{"formula": "YZr2B6", "sg": "P6/mmm", "xc": "DFT-r2SCAN", "plasma frequency [eV]": 5.09, "Fermi-surface rms average of vF [×10⁵ m/s]": 8.10, "λ × ρ0 [×10⁻¹⁶ Ω m²]": 15.5, "smallest principal plasma frequency [eV]": 4.77, "largest principal plasma frequency [eV]": 5.24, "resistivity scaling figure of merit ρλ for the best axis [×10⁻¹⁶ Ω m²]": 14.5}
{"formula": "ScNi6Ge4", "sg": "P-6m2", "xc": "DFT-r2SCAN", "plasma frequency [eV]": 2.83, "Fermi-surface rms average of vF [×10⁵ m/s]": 2.66, "λ × ρ0 [×10⁻¹⁶ Ω m²]": 20.1, "smallest principal plasma frequency [eV]": 2.70, "largest principal plasma frequency [eV]": 3.09, "resistivity scaling figure of merit ρλ for the best axis [×10⁻¹⁶ Ω m²]": 16.2}
{"formula": "monoclinic HfTa2Se6", "sg": "C2/m, monoclinic", "xc": "r²SCAN+rVV10", "plasma frequency [eV]": 3.22, "Fermi-surface rms average of vF [×10⁵ m/s]": 4.21, "λ × ρ0 [×10⁻¹⁶ Ω m²]": 21.5, "smallest principal plasma frequency [eV]": 1.09, "largest principal plasma frequency [eV]": 4.27, "resistivity scaling figure of merit ρλ for the best axis [×10⁻¹⁶ Ω m²]": 13.3}
{"formula": "YCo6Si6", "sg": "P6/mmm", "xc": "DFT-r2SCAN", "plasma frequency [eV]": 3.61, "Fermi-surface rms average of vF [×10⁵ m/s]": 4.61, "λ × ρ0 [×10⁻¹⁶ Ω m²]": 18.6, "smallest principal plasma frequency [eV]": 1.96, "largest principal plasma frequency [eV]": 5.60, "resistivity scaling figure of merit ρλ for the best axis [×10⁻¹⁶ Ω m²]": 8.00}
{"formula": "monoclinic ordered Ba3RhI0.5Br1.5", "sg": "C2/m, monoclinic", "xc": "r²SCAN+rVV10", "plasma frequency [eV]": 2.00, "Fermi-surface rms average of vF [×10⁵ m/s]": 3.15, "λ × ρ0 [×10⁻¹⁶ Ω m²]": 41.2, "smallest principal plasma frequency [eV]": 0.64, "largest principal plasma frequency [eV]": 3.17, "resistivity scaling figure of merit ρλ for the best axis [×10⁻¹⁶ Ω m²]": 17.1}
{"formula": "orthorhombic ScCo2Al", "sg": "Pmma, orthorhombic", "xc": "DFT-r2SCAN", "plasma frequency [eV]": 3.27, "Fermi-surface rms average of vF [×10⁵ m/s]": 3.05, "λ × ρ0 [×10⁻¹⁶ Ω m²]": 16.4, "smallest principal plasma frequency [eV]": 2.51, "largest principal plasma frequency [eV]": 3.90, "resistivity scaling figure of merit ρλ for the best axis [×10⁻¹⁶ Ω m²]": 13.5}
{"formula": "tetragonal BaPtIn2Ge", "sg": "I4mm, tetragonal", "xc": "DFT-r2SCAN", "plasma frequency [eV]": 4.84, "Fermi-surface rms average of vF [×10⁵ m/s]": 7.33, "λ × ρ0 [×10⁻¹⁶ Ω m²]": 15.8, "smallest principal plasma frequency [eV]": 4.68, "largest principal plasma frequency [eV]": 4.92, "resistivity scaling figure of merit ρλ for the best axis [×10⁻¹⁶ Ω m²]": 14.8}
{"formula": "Sr2Pd4Bi3As", "sg": "P-4m2", "xc": "DFT-r2SCAN", "plasma frequency [eV]": 3.82, "Fermi-surface rms average of vF [×10⁵ m/s]": 5.30, "λ × ρ0 [×10⁻¹⁶ Ω m²]": 20.4, "smallest principal plasma frequency [eV]": 1.74, "largest principal plasma frequency [eV]": 4.51, "resistivity scaling figure of merit ρλ for the best axis [×10⁻¹⁶ Ω m²]": 14.9}
{"formula": "tetragonal Rh4Zn2GaGe", "sg": "P4/mmm, tetragonal", "xc": "DFT-r2SCAN", "plasma frequency [eV]": 4.79, "Fermi-surface rms average of vF [×10⁵ m/s]": 8.23, "λ × ρ0 [×10⁻¹⁶ Ω m²]": 21.2, "smallest principal plasma frequency [eV]": 4.71, "largest principal plasma frequency [eV]": 4.83, "resistivity scaling figure of merit ρλ for the best axis [×10⁻¹⁶ Ω m²]": 21.0}
{"formula": "monoclinic Y4PdBi", "sg": "P2_1/m, monoclinic", "xc": "DFT-r2SCAN", "plasma frequency [eV]": 1.87, "Fermi-surface rms average of vF [×10⁵ m/s]": 2.37, "λ × ρ0 [×10⁻¹⁶ Ω m²]": 36.4, "smallest principal plasma frequency [eV]": 1.65, "largest principal plasma frequency [eV]": 2.05, "resistivity scaling figure of merit ρλ for the best axis [×10⁻¹⁶ Ω m²]": 30.7}
{"formula": "SrMgRh2Ga2", "sg": "P-3m1", "xc": "DFT-r2SCAN", "plasma frequency [eV]": 3.77, "Fermi-surface rms average of vF [×10⁵ m/s]": 5.56, "λ × ρ0 [×10⁻¹⁶ Ω m²]": 20.4, "smallest principal plasma frequency [eV]": 1.65, "largest principal plasma frequency [eV]": 4.46, "resistivity scaling figure of merit ρλ for the best axis [×10⁻¹⁶ Ω m²]": 14.9}
{"formula": "hexagonal ordered LaTe0.25S0.75", "sg": "P6_3/mmc, hexagonal", "xc": "r²SCAN+rVV10", "plasma frequency [eV]": 2.63, "Fermi-surface rms average of vF [×10⁵ m/s]": 4.62, "λ × ρ0 [×10⁻¹⁶ Ω m²]": 35.1, "smallest principal plasma frequency [eV]": 0.94, "largest principal plasma frequency [eV]": 3.15, "resistivity scaling figure of merit ρλ for the best axis [×10⁻¹⁶ Ω m²]": 25.0}